DFT results

Calculations on monoclinic Mn2FeI6 (space group C2/m, No. 12) with r²SCAN+U+rVV10 shifted to the HSE06 gap yield a static index of refraction (electronic only) of 2.20, an electronic dielectric constant of 4.83, a refractive index at 589 nm of 2.30, a Δn(λ → ∞) of 0.085, a Δn at 589 nm of 0.113 and a νd of 16.
With r²SCAN shifted to the HSE06 gap, we obtain for trigonal Rb3CdNp2O9 (space group P-3m1, No. 164) a static index of refraction (electronic only) of 2.10, an electronic dielectric constant of 4.39, a refractive index at 589 nm of 2.17, a Δn(λ → ∞) of 0.015, a Δn at 589 nm of 0.019 and a direct absorption onset at α = 1 μm⁻¹ of 3.72 eV.
Calculations on Pu(SeO3)2 (space group P21/c) with r²SCAN shifted to the HSE06 gap yield a static index of refraction (electronic only) of 2.03, an electronic dielectric constant of 4.13, a refractive index at 589 nm of 2.12, a Δn(λ → ∞) of 0.086, a Δn at 589 nm of 0.101 and a νd of 12.
Calculations on trigonal KLi2LaSb2 (space group P-3m1, No. 164) with r²SCAN+rVV10 shifted to the HSE06 gap yield a static index of refraction (electronic only) of 3.08, an electronic dielectric constant of 9.46, a refractive index at 589 nm of 4.78, a Δn(λ → ∞) of 0.096, a Δn at 589 nm of 2.338 and a direct absorption onset at α = 1 μm⁻¹ of 1.69 eV.
With r²SCAN+rVV10 shifted to the HSE06 gap, we obtain for C11H8Cl2N2OS (space group P-1) a static index of refraction (electronic only) of 1.83, an electronic dielectric constant of 3.34, a refractive index at 589 nm of 1.88, a Δn(λ → ∞) of 0.262, a Δn at 589 nm of 0.289 and a νd of 23.
With r²SCAN+rVV10 shifted to the HSE06 gap, we obtain for C15H20N2O (space group Cc) a static index of refraction (electronic only) of 1.72, an electronic dielectric constant of 2.98, a refractive index at 589 nm of 1.77, a Δn(λ → ∞) of 0.158, a Δn at 589 nm of 0.181 and a νd of 22.
Calculations on triclinic C10H16O4S2 (space group P-1, No. 2) with r²SCAN+rVV10 shifted to the HSE06 gap yield a static index of refraction (electronic only) of 1.69, an electronic dielectric constant of 2.86, a refractive index at 589 nm of 1.71, a Δn(λ → ∞) of 0.101, a Δn at 589 nm of 0.106 and a νd of 46.
Calculations on monoclinic GdPuBr6 (space group C2, No. 5) with r²SCAN+rVV10 shifted to the HSE06 gap yield a static index of refraction (electronic only) of 1.79, an electronic dielectric constant of 3.19, a refractive index at 589 nm of 1.82, a Δn(λ → ∞) of 0.044, a Δn at 589 nm of 0.049 and a νd of 38.
Calculations on C2H9Cl2NNiO4 (space group P21) with r²SCAN+U+rVV10 shifted to the HSE06 gap yield a static index of refraction (electronic only) of 1.66, an electronic dielectric constant of 2.77, a refractive index at 589 nm of 1.68, a Δn(λ → ∞) of 0.032, a Δn at 589 nm of 0.034 and a νd of 51.
Calculations on monoclinic Mn3Sn(PO4)4 (space group Pm, No. 6) with r²SCAN+U shifted to the HSE06 gap yield a static index of refraction (electronic only) of 1.98, an electronic dielectric constant of 3.93, a refractive index at 589 nm of 1.71, a Δn(λ → ∞) of 0.341, a Δn at 589 nm of 0.500 and a direct absorption onset at α = 1 μm⁻¹ of 1.47 eV.
Calculations on tetragonal Sr3AsBrCl2 (space group P4/mmm, No. 123) with r²SCAN+rVV10 shifted to the HSE06 gap yield a static index of refraction (electronic only) of 2.03, an electronic dielectric constant of 4.12, a refractive index at 589 nm of 2.23, a Δn(λ → ∞) of 0.029, a Δn at 589 nm of 0.063 and a direct absorption onset at α = 1 μm⁻¹ of 2.34 eV.
Calculations on Cs2RbMoBr6 (space group Fm-3m) with r²SCAN+U+rVV10 shifted to the HSE06 gap yield a static index of refraction (electronic only) of 1.81, an electronic dielectric constant of 3.26, a refractive index at 589 nm of 1.86, a νd of 22, a direct absorption onset at α = 1 μm⁻¹ of 4.33 eV and a computed E_onset − Eg of 0.81 eV.
With r²SCAN shifted to the HSE06 gap, we obtain for cubic Zn3MnSe4 (space group P-43m, No. 215) a static index of refraction (electronic only) of 2.44, an electronic dielectric constant of 5.93, a refractive index at 589 nm of 2.61, a direct absorption onset at α = 1 μm⁻¹ of 2.47 eV, a computed E_onset − Eg of 0.05 eV and a direct absorption onset at α = 10 μm⁻¹ of 3.66 eV.
With r²SCAN shifted to the HSE06 gap, we obtain for monoclinic AgAuS2 (space group P2_1/c, No. 14) a static index of refraction (electronic only) of 3.44, an electronic dielectric constant of 11.8, a refractive index at 589 nm of 4.37, a Δn(λ → ∞) of 1.101, a Δn at 589 nm of 2.232 and a direct absorption onset at α = 1 μm⁻¹ of 1.39 eV.
Calculations on orthorhombic Na3TlAt4 (space group Cmmm, No. 65) with r²SCAN shifted to the HSE06 gap+SOC yield a static index of refraction (electronic only) of 2.23, an electronic dielectric constant of 4.98, a refractive index at 589 nm of 2.45, a Δn(λ → ∞) of 0.024, a Δn at 589 nm of 0.035 and a direct absorption onset at α = 1 μm⁻¹ of 2.68 eV.
With r²SCAN shifted to the HSE06 gap, we obtain for monoclinic Ca3Al2N4 (space group C2/m, No. 12) a static index of refraction (electronic only) of 2.18, an electronic dielectric constant of 4.76, a refractive index at 589 nm of 2.29, a Δn(λ → ∞) of 0.110, a Δn at 589 nm of 0.153 and a direct absorption onset at α = 1 μm⁻¹ of 2.76 eV.
Calculations on monoclinic Li4Nb3V3Sb2O16 (space group Cm, No. 8) with r²SCAN+U shifted to the HSE06 gap yield a static index of refraction (electronic only) of 2.30, an electronic dielectric constant of 5.27, a refractive index at 589 nm of 2.42, a Δn(λ → ∞) of 0.238, a Δn at 589 nm of 0.618 and a direct absorption onset at α = 1 μm⁻¹ of 1.80 eV.
With r²SCAN+rVV10 shifted to the HSE06 gap, we obtain for orthorhombic platinum(IV) oxide (space group Cmce, No. 64) a static index of refraction (electronic only) of 2.60, an electronic dielectric constant of 6.79, a refractive index at 589 nm of 2.74, a Δn(λ → ∞) of 0.651, a Δn at 589 nm of 0.741 and a νd of 15.
Calculations on trigonal SrAg2TeSe (space group P3m1, No. 156) with r²SCAN+rVV10 shifted to the HSE06 gap yield a static index of refraction (electronic only) of 2.70, an electronic dielectric constant of 7.29, a refractive index at 589 nm of 2.90, a Δn(λ → ∞) of 0.044, a Δn at 589 nm of 0.045 and a direct absorption onset at α = 1 μm⁻¹ of 1.32 eV.
Calculations on monoclinic Rb2Ce2USe6 (space group C2/m, No. 12) with r²SCAN+rVV10 shifted to the HSE06 gap yield a static index of refraction (electronic only) of 2.07, an electronic dielectric constant of 4.27, a refractive index at 589 nm of 2.15, a Δn(λ → ∞) of 0.172, a Δn at 589 nm of 0.230 and a direct absorption onset at α = 1 μm⁻¹ of 2.65 eV.
Calculations on MnGa2WO8 (space group Cmmm) with r²SCAN+U shifted to the HSE06 gap yield a static index of refraction (electronic only) of 2.34, an electronic dielectric constant of 5.49, a refractive index at 589 nm of 2.47, a Δn(λ → ∞) of 0.269, a Δn at 589 nm of 0.315 and a direct absorption onset at α = 1 μm⁻¹ of 2.98 eV.
With r²SCAN+U+rVV10 shifted to the HSE06 gap, we obtain for monoclinic NiICl (space group C2/m, No. 12) a static index of refraction (electronic only) of 2.18, an electronic dielectric constant of 4.75, a refractive index at 589 nm of 2.30, a Δn(λ → ∞) of 0.095, a Δn at 589 nm of 0.119 and a direct absorption onset at α = 1 μm⁻¹ of 3.07 eV.
With r²SCAN+rVV10 shifted to the HSE06 gap, we obtain for monoclinic C6H8CuIN2 (space group P2_1/c, No. 14) a static index of refraction (electronic only) of 1.90, an electronic dielectric constant of 3.60, a refractive index at 589 nm of 2.02, a Δn(λ → ∞) of 0.230, a Δn at 589 nm of 0.276 and a direct absorption onset at α = 1 μm⁻¹ of 2.32 eV.
Calculations on orthorhombic bismuth tantalate (space group Pnc2, No. 30) with r²SCAN shifted to the HSE06 gap+SOC yield a static index of refraction (electronic only) of 2.31, an electronic dielectric constant of 5.34, a refractive index at 589 nm of 2.40, a Δn(λ → ∞) of 0.225, a Δn at 589 nm of 0.264 and a νd of 20.
With r²SCAN shifted to the HSE06 gap, we obtain for rhombohedral EuSc(BO3)2 (space group R-3, No. 148) a static index of refraction (electronic only) of 1.83, an electronic dielectric constant of 3.35, a refractive index at 589 nm of 1.89, a Δn(λ → ∞) of 0.117, a Δn at 589 nm of 0.153 and a νd of 14.
With r²SCAN+U shifted to the HSE06 gap, we obtain for monoclinic NaTiVF6 (space group C2/c, No. 15) a static index of refraction (electronic only) of 1.49, an electronic dielectric constant of 2.21, a refractive index at 589 nm of 1.50, a Δn(λ → ∞) of 0.045, a Δn at 589 nm of 0.056 and a νd of 36.
Calculations on triclinic Sr4Zr3TiO12 (space group P-1, No. 2) with r²SCAN shifted to the HSE06 gap yield a static index of refraction (electronic only) of 2.03, an electronic dielectric constant of 4.14, a refractive index at 589 nm of 2.08, a Δn(λ → ∞) of 0.015, a Δn at 589 nm of 0.016 and a νd of 31.
Calculations on monoclinic KTlOsF6 (space group C2, No. 5) with r²SCAN shifted to the HSE06 gap yield a static index of refraction (electronic only) of 1.57, an electronic dielectric constant of 2.46, a refractive index at 589 nm of 1.61, a Δn(λ → ∞) of 0.011, a Δn at 589 nm of 0.016 and a direct absorption onset at α = 1 μm⁻¹ of 2.32 eV.
Calculations on monoclinic NH4VO2(SO4)·3H2O (space group P2_1, No. 4) with r²SCAN+rVV10 shifted to the HSE06 gap yield a static index of refraction (electronic only) of 1.69, an electronic dielectric constant of 2.85, a refractive index at 589 nm of 1.71, a Δn(λ → ∞) of 0.117, a Δn at 589 nm of 0.126 and a νd of 35.
With r²SCAN shifted to the HSE06 gap, we obtain for orthorhombic CaLaAgS3 (space group Cmcm, No. 63) a static index of refraction (electronic only) of 2.44, an electronic dielectric constant of 5.96, a refractive index at 589 nm of 2.60, a Δn(λ → ∞) of 0.061, a Δn at 589 nm of 0.065 and a νd of 11.
Calculations on monoclinic LaPuN2I (space group P2_1/m, No. 11) with r²SCAN shifted to the HSE06 gap yield a static index of refraction (electronic only) of 2.51, an electronic dielectric constant of 6.28, a refractive index at 589 nm of 3.02, a Δn(λ → ∞) of 0.330, a Δn at 589 nm of 0.888 and a direct absorption onset at α = 1 μm⁻¹ of 1.97 eV.
With r²SCAN shifted to the HSE06 gap, we obtain for triclinic In3TaO7 (space group P-1, No. 2) a static index of refraction (electronic only) of 2.11, an electronic dielectric constant of 4.43, a refractive index at 589 nm of 2.17, a Δn(λ → ∞) of 0.092, a Δn at 589 nm of 0.102 and a νd of 23.